gaseous TaH2(N(CH3)2)Cp2 by ωB97X-D3(BJ) → dipole moment 2.67 D
amorphous In-Ga-Zn oxide (In:Ga:Zn = 1:3:2), O atom (bonded to 1 In, 2 Ga and 1 Zn; to 1 In and 2 Ga without the defect; 3.35 Å from the defect) at an O vacancy (charge 0; the missing O was bonded to 1 In and 2 Zn; nearest metals Zn at 1.8 Å, In at 1.8 Å, Zn at 1.8 Å, In at 3.4 Å and In at 3.4 Å) by LAK on r2SCAN geometries (remark: such values missed their lab check; a learned potential made the glass) → ¹⁷O quadrupole coupling constant (C_Q) -3.19 MHz
InP, nickel interstitial (Ni_i), q = +1, spin S = 1/2 by DFT-PBEsol (remark: its small supercell probably lowers the symmetry; from a small supercell, whose images affect the defect strongly; sensitive to a small gap between the defect's levels) → spring constant for stretching between nickel and the closest phosphorus atom 4.0 eV/Å², Ni–P stretching force constant for the 2nd nearest P atom 2.2 eV/Å², Ni–P bond-stretching force constant k (3rd closest P atom) 2.4 eV/Å², spring constant for stretching between nickel and the closest indium atom 2.5 eV/Å², k_stretch(Ni–In) for the 2nd–3rd closest In atoms to Ni 1.9 eV/Å²
monoclinic ZrO2, nitrogen interstitial (N_i), total spin moment of 0 μB in the +3 charge state and 1 μB in the +2 charge state by DFT-r2SCAN (remark: such values missed their lab check) → E(q = +3, R_eq of q = +2) − E(q = +3, R_eq of q = +3) 0.99 eV, Huang–Rhys factor on the q = +3 potential energy surface, starting from the q = +2 structure 19, effective vibrational energy ħΩ of the charge +3 state along the +3/+2 configuration coordinate 44 meV, E(q = +2, R_eq of q = +3) − E(q = +2, R_eq of q = +2) 1.19 eV, Huang–Rhys factor on the q = +2 potential energy surface, starting from the q = +3 structure 24, effective vibrational energy ħΩ of the charge +2 state along the +3/+2 configuration coordinate 45 meV
InGaZnO4 in P2/m, zinc on the gallium site adjacent to nitrogen substituting for oxygen (ZnGa–NO), cation-ordered structure, O site coordinated by 2 Ga + 2 Zn, average distance 1.99 Å, total magnetic moment 2 μB for q = +2 and 1 μB for q = +1, metastable configuration for q = +2 by DD-r2SCAN (remark: one charge is never the lowest (negative U); such barriers missed their lab check, and real ones can be far lower) → ΔE_b for electron capture, q = +2 (classical, from potential energy curves along the configuration coordinate) 0.13 eV, electron capture barrier from Marcus theory (initial charge state +2) 0.14 eV, activation barrier for capture of a hole at charge +1, Marcus model 0.02 eV
gas-phase ion-pair formation e⁻ + BMe2(dmp) → BMe2⁻ + dmp⁺ (rearranged) + e⁻, dmp: 3-dimethylaminopropyl by CCSD(T)//ωB97X-D3(BJ) (remark: not checked against measurements) → thermochemical threshold at 0 K 9.78 eV
(0001) surface of β-Si3N4 covered with NH2 (6.0 nm⁻²) and NH (6.0 nm⁻²), reaction N-H* + SiHMe(OEt)2 → N-SiHMe(OEt)* + EtOH (first ligand exchange), calculated in a cell of 1.50 square nanometers by r2SCAN+rVV10 (remark: this method missed its lab check on barriers; a higher saddle may lie on the way) → E(TS) − E(adsorbed reactants) 1.30 eV, relative energy of the TS (separated reactants = 0) 0.58 eV, reverse activation energy relative to the adsorbed products 0.73 eV, largest energy rise from any state to any later state along the reaction coordinate, including product desorption 1.30 eV
amorphous In-Ga oxide (In:Ga = 1:1), O atom (bonded to 2 In and 1 Ga; 3.08 Å from the defect) at an O vacancy (charge +2; the missing O was bonded to 3 In and 1 Ga; nearest metals In at 2.4 Å, In at 2.4 Å, Ga at 2.5 Å, In at 2.6 Å and Ga at 3.1 Å) by HSE06 on r2SCAN geometries (remark: such values missed their lab check; a learned potential made the glass; includes a lasting rearrangement of the glass) → ¹⁷O quadrupole coupling constant (C_Q) 5.38 MHz
baddeleyite-type HfO2, silicon substituting for hafnium adjacent to scandium substituting for hafnium (SiHf–ScHf), charge -2, spin 1/2, about C1 symmetry, nucleus: Sc with 7 O at 2.05 to 2.31 Å, part of the defect, 2.88 Å from the atom with the most spin by DD-PBE0 on HSE06 geometries (remark: transition-metal guests' couplings missed their lab check) → isotropic ⁴⁵Sc hyperfine coupling constant A_iso 6.43 MHz, anisotropic hyperfine constant b of ⁴⁵Sc (A∥ = a + 2b) 0.74 MHz
NiSi in Pnma, Sb in solid solution, chemical-potential range limited by precipitation of the pure elements or by vacancies forming spontaneously, without other compounds as competing phases by PBEsol on r2SCAN geometries (remark: the same calculation in r2SCAN missed its lab check; this route is in doubt) → Q (V_Si mechanism, equilibrium, Ni-rich, from the most stable site) 2.00 eV, activation energy for Si-vacancy-mediated diffusion at equilibrium under Si-rich conditions, referenced to the most stable site 3.18 eV
a-Ga-Zn-O (cation ratio Ga:Zn = 1:2), O atom (of a hydroxyl; neighbours Zn at 2.06 Å (which has 4 O), Zn at 2.21 Å (4 O), Zn at 2.30 Å (5 O); H at 0.973 Å; 0.97 Å from the defect) at interstitial H (charge +1; as a hydroxyl; nearest metals Zn at 2.5 Å, Zn at 2.5 Å, Zn at 2.7 Å, Zn at 2.9 Å and Zn at 3.2 Å), broadening width 1 eV, energies corrected to reproduce the experimental peak in ZnO by LAK with a full core hole on r2SCAN geometries (remark: not checked against measurements; a learned potential made the glass; includes a lasting rearrangement of the glass) → O K-edge absorption cross section at the 1st of 2 peaks 1.59 Mb, X-ray absorption cross-section σ at the 2nd of 2 O K-edge peaks 0.97 Mb
aqueous cleavage of the Si-O bond of SiF3-OAl(OH)3⁻ (a cluster model of a silicate of Al) by water (helped by H3PO4), with 3 extra explicit water molecules and 1 M etchant, via an associative route by PBE0-D3(BJ)/SMD//B3LYP-D4 (remark: this method missed its lab check; the change with temperature is unreliable; the vibrations don't confirm a saddle; the metal has fewer neighbors than in many solids, so may react far more easily than its film; the metal may hold too few waters; forms with a further bridge, which can be much lower, were left out) → per-bond log10 TST rate (rate in s⁻¹) for 1 M etchant at T = 80 °C 4.4, per-bond log10 TST rate (rate in s⁻¹) for 1 M etchant at T = 160 °C 3.4